amorphous Si3N4 (NH2: 4.3 nm⁻², NH: 4.3 nm⁻²), O atom (in C11H20O2; bonded to H and C; donating an H bond to O) of reacted 2,2,6,6-tetramethyl-3,5-heptanedione (enol) (inserted into a surface Si-N bond), surface coverage 0.43 nm⁻² | r²SCAN+rVV10 (remark: one small patch, and a learned potential made the glass; the surface is metastable, as it has a lower form; other products may be lower) | oxygen–hydrogen bond length: 0.98 Å | oxygen–carbon bond length: 1.36 Å | H···O distance of the donated hydrogen bond: 1.71 Å | height above the topmost non-hydrogen atom of the adsorbate-free surface: 1.1 Å
silanol-terminated SiO2 (α-cristobalite, (101) face) with 4.9 single ≡Si–OH sites per nm², surface O atom (bonded to H and Si, and to Ga of the adsorbate; donating an H bond to O; 0.1 Å below the adsorbate-free surface's top heavy atom) beside the adsorbed product of the step O-Ga(NMe2)2* + H → O-Ga(NMe2)(NMeCH2)* + H2 (earlier: Ga(NMe2)3 monomer binds at O-H and loses NMe2 as HNMe2), surface coverage 0.61 nm⁻² | r²SCAN+rVV10 (remark: the product may have lower forms) | oxygen–hydrogen bond length: 0.98 Å | oxygen–silicon bond length: 1.68 Å | distance from surface O to the bonded Ga atom of the adsorbate: 2.08 Å | H···O distance of the donated hydrogen bond: 2.17 Å